amorphous form of InGaZnO4, O atom (neighbours Ga at 1.91 Å (which has 5 O), In at 2.06 Å (5 O), In at 2.12 Å (3 O); 3.34 Å from the defect) at an O vacancy holding one H (charge 0; as H on metal; the missing O was bonded to 2 In and 1 Zn; nearest metals In at 1.9 Å, In at 2.2 Å, Zn at 2.4 Å, Ga at 3.4 Å and Ga at 3.6 Å)
functional: LAK on r2SCAN geometries
remark: not checked against measurements; a learned potential made the glass; it may ionize in a larger cell; this form is never the stable one in HSE06
isotropic ¹⁷O hyperfine coupling: -85.0 MHz
principal ¹⁷O hyperfine value (smallest in size): -77.0 MHz
principal ¹⁷O hyperfine value (middle in size): -78.0 MHz
principal ¹⁷O hyperfine value (largest in size): -100 MHz

amorphous form of Ga2O3, O atom (neighbours Ga at 1.83 Å (which has 4 O), Ga at 1.87 Å (4 O), Ga at 1.90 Å (4 O); 2.7 Å from the defect) at interstitial H (charge 0; as a hydroxyl; nearest metals Ga at 2.1 Å, Ga at 2.5 Å, Ga at 2.6 Å, Ga at 3.0 Å and Ga at 3.0 Å)
functional: r²SCAN
remark: not checked against measurements; a learned potential made the glass; it may ionize in a larger cell; this form is never the stable one in HSE06
isotropic ¹⁷O hyperfine coupling: -106 MHz
principal ¹⁷O hyperfine value (smallest in size): -97.0 MHz
principal ¹⁷O hyperfine value (middle in size): -97.0 MHz
principal ¹⁷O hyperfine value (largest in size): -124 MHz

amorphous Ga-Zn oxide (Ga:Zn = 5:1), O atom (neighbours Ga at 1.89 Å (which has 4 O), Ga at 1.89 Å (4 O), Ga at 1.90 Å (4 O); 2.45 Å from the defect) at an O vacancy (charge +1; the missing O was bonded to 3 Ga; nearest metals Ga at 1.8 Å, Ga at 2.0 Å, Ga at 2.3 Å, Ga at 3.2 Å and Ga at 3.7 Å)
functional: r²SCAN
remark: not checked against measurements; a learned potential made the glass; this form is never the stable one in HSE06
isotropic ¹⁷O hyperfine coupling: -81.0 MHz
principal ¹⁷O hyperfine value (smallest in size): -71.0 MHz
principal ¹⁷O hyperfine value (middle in size): -72.0 MHz
principal ¹⁷O hyperfine value (largest in size): -101 MHz

amorphous oxide of Ga and Zn in the atomic ratio 1:5, O atom (neighbours Zn at 1.93 Å (which has 3 O), Zn at 2.03 Å (4 O), Zn at 2.07 Å (3 O), Zn at 2.14 Å (4 O); 3.1 Å from the defect) at an O vacancy holding one H (charge 0; as H on metal; the missing O was bonded to 4 Zn; nearest metals Zn at 1.7 Å, Zn at 2.1 Å, Zn at 2.2 Å, Zn at 2.7 Å and Ga at 3.2 Å)
functional: r²SCAN
remark: not checked against measurements; a learned potential made the glass; it may ionize in a larger cell; this form is never the stable one in HSE06
isotropic ¹⁷O hyperfine coupling: -117 MHz
principal ¹⁷O hyperfine value (smallest in size): -111 MHz
principal ¹⁷O hyperfine value (middle in size): -111 MHz
principal ¹⁷O hyperfine value (largest in size): -130 MHz

amorphous 1:3:2 indium-gallium-zinc oxide, O atom (neighbours Ga at 1.82 Å (which has 3 O), Ga at 1.88 Å (5 O), Zn at 2.22 Å (5 O); 3.01 Å from the defect) at an O vacancy (charge +1; the missing O was bonded to 1 In and 2 Ga; nearest metals Ga at 1.8 Å, Ga at 1.9 Å, In at 2.7 Å, Zn at 3.4 Å and In at 3.5 Å)
functional: LAK on r2SCAN geometries
remark: not checked against measurements; a learned potential made the glass; this form is never the stable one in HSE06
isotropic ¹⁷O hyperfine coupling: -60.5 MHz
principal ¹⁷O hyperfine value (smallest in size): -48.6 MHz
principal ¹⁷O hyperfine value (middle in size): -48.9 MHz
principal ¹⁷O hyperfine value (largest in size): -84.2 MHz

amorphous Ga-Zn oxide (Ga:Zn = 1:2), O atom (neighbours Ga at 1.87 Å (which has 4 O), Ga at 1.89 Å (4 O), Zn at 2.01 Å (3 O); 2.61 Å from the defect) at an O vacancy (charge +1; the missing O was bonded to 4 Zn; nearest metals Zn at 1.8 Å, Zn at 2.4 Å, Zn at 2.5 Å, Zn at 2.5 Å and Ga at 3.2 Å)
functional: LAK on r2SCAN geometries
remark: not checked against measurements; a learned potential made the glass; this form is never the stable one in HSE06
isotropic ¹⁷O hyperfine coupling: -77.0 MHz
principal ¹⁷O hyperfine value (smallest in size): -69.6 MHz
principal ¹⁷O hyperfine value (middle in size): -69.8 MHz
principal ¹⁷O hyperfine value (largest in size): -91.7 MHz

amorphous oxide of In and Ga in the atomic ratio 1:2, O atom (neighbours Ga at 1.83 Å (which has 4 O), In at 2.09 Å (4 O), Ga at 2.11 Å (5 O); 2.02 Å from the defect) at an O vacancy (charge +1; the missing O was bonded to 1 In and 2 Ga; nearest metals In at 1.9 Å, Ga at 1.9 Å, Ga at 2.3 Å, Ga at 3.1 Å and Ga at 3.7 Å)
functional: r²SCAN
remark: not checked against measurements; a learned potential made the glass; this form is never the stable one in HSE06
isotropic ¹⁷O hyperfine coupling: -62.0 MHz
principal ¹⁷O hyperfine value (smallest in size): -50.2 MHz
principal ¹⁷O hyperfine value (middle in size): -50.8 MHz
principal ¹⁷O hyperfine value (largest in size): -85.2 MHz

amorphous oxide of Ga and Zn in the atomic ratio 1:1, O atom (neighbours Ga at 1.85 Å (which has 4 O), Ga at 1.86 Å (3 O), Zn at 2.00 Å (5 O); 3.38 Å from the defect) at an O vacancy (charge +1; the missing O was bonded to 2 Ga and 2 Zn; nearest metals Zn at 1.9 Å, Ga at 2.0 Å, Ga at 2.5 Å, Zn at 2.6 Å and Zn at 3.1 Å)
functional: LAK on r2SCAN geometries
remark: not checked against measurements; a learned potential made the glass; this form is never the stable one in HSE06
isotropic ¹⁷O hyperfine coupling: -30.2 MHz
principal ¹⁷O hyperfine value (smallest in size): -20.0 MHz
principal ¹⁷O hyperfine value (middle in size): -20.2 MHz
principal ¹⁷O hyperfine value (largest in size): -50.4 MHz